Calculated properties

Q: What does r2SCAN ΔSCF give for a metal with a share of the trapped electrons at an O vacancy holding one H (charge -1; with two electrons trapped on metals) in amorphous indium-zinc oxide (1:2 In:Zn) (remark: not checked against measurements; a learned potential made the glass; most sites may ionize in a larger cell; some sites include a lasting rearrangement of the glass; most sites are probably less stable than at charge +1)?
A: The 1σ of the In 3d CLS (N = 21 sites with In as that atom) is 0.23 eV and the 1σ of the Zn 2p CLS (N = 19 sites with Zn as that atom) is 0.29 eV.